Computed values

orthorhombic iron metagermanate (FeGeO$_{3}$) [Cmcm] by DFT (r2SCAN) → ρ 6.246 g/cm3, average nearest-neighbor distance ⟨d$_{NN}$⟩ 1.940 Å, lattice parameter a 2.826 Å, lattice parameter b 9.580 Å, lattice constant c 6.933 Å, ⟨d⟩ from the Fe site to its 8 NNs 2.281 Å
tetragonal MoGaOF$_{2}$ [P4/mmm] by DFT (r2SCAN) → ρ 5.192 g/cm3, average nearest-neighbor distance ⟨d$_{NN}$⟩ 2.200 Å, lattice parameter a 4.269 Å, lattice constant c 3.855 Å, ⟨d⟩ from the Ga site to its 12 NNs 2.924 Å
monoclinic Pb$_{4}$SbBr$_{5}$ [C2/m] by hybrid DFT (HSE06) → ρ 5.832 g/cm3, average nearest-neighbor distance ⟨d$_{NN}$⟩ 3.073 Å, lattice parameter a 19.90 Å, lattice parameter b 4.533 Å, lattice constant c 8.977 Å, interaxial angle β in the conventional cell 108.3 degrees
rhombohedral In$_{2}$Au$_{2}$Al$_{3}$Sb$_{7}$ [R3m] by DFT (r2SCAN) → ρ 5.988 g/cm3, average nearest-neighbor distance ⟨d$_{NN}$⟩ 2.686 Å, lattice parameter a 4.457 Å, lattice constant c 75.29 Å, ⟨d⟩ from the Au site to its 4 NNs 2.664 Å
rhombohedral In$_{5}$NAs$_{2}$Sb$_{2}$ [R3m] by DFT (r2SCAN) → ρ 5.754 g/cm3, average nearest-neighbor distance ⟨d$_{NN}$⟩ 2.544 Å, lattice parameter a 4.288 Å, lattice constant c 53.37 Å, mean distance between the In site and its first-shell neighbors 2.637 Å
rhombohedral HfTiFe$_{3}$P$_{2}$ [R3m] by hybrid DFT (HSE06) → ρ 8.775 g/cm3, average nearest-neighbor distance ⟨d$_{NN}$⟩ 2.372 Å, lattice parameter a 3.915 Å, lattice constant c 19.49 Å, mean distance between the P site and its first-shell neighbors 2.516 Å
cubic AuGeSb [F-43m] by DFT (r2SCAN) → ρ 9.259 g/cm3, average nearest-neighbor distance ⟨d$_{NN}$⟩ 2.835 Å, lattice parameter a 6.548 Å, ⟨d⟩ from the Ge site to its 4 NNs 2.835 Å
zinc-blende SrO [F-43m] by hybrid DFT (HSE06) → ρ 3.939 g/cm3, average nearest-neighbor distance ⟨d$_{NN}$⟩ 2.421 Å, lattice parameter a 5.590 Å, smallest separation between any strontium atom and another atom 2.421 Å [lab value: SrO (rock salt, Fm-3m): density = 4.99 g/cm³ (300 K, X-ray density)]
LiNaBi2Te4 [Cmmm] by DFT (r2SCAN) → ρ 6.454 g/cm3, average nearest-neighbor distance ⟨d$_{NN}$⟩ 3.051 Å
monoclinic SrZrSbPO$_{8}$ [Cm] by hybrid DFT (HSE06) → ρ 4.154 g/cm3, average nearest-neighbor distance ⟨d$_{NN}$⟩ 1.785 Å, lattice parameter a 8.522 Å, lattice parameter b 5.674 Å, lattice constant c 7.599 Å, interaxial angle β in the conventional cell 90.54 degrees
orthorhombic LiScTe$_{2}$ [Imm2] by DFT (r2SCAN) → ρ 4.922 g/cm3, average nearest-neighbor distance ⟨d$_{NN}$⟩ 2.885 Å
monoclinic LaAu$_{2}$InO$_{4}$ [C2/m] by hybrid DFT (HSE06) → ρ 8.634 g/cm3, average nearest-neighbor distance ⟨d$_{NN}$⟩ 2.079 Å, lattice parameter a 12.27 Å, lattice parameter b 3.623 Å, lattice constant c 6.253 Å, interaxial angle β in the conventional cell 99.88 degrees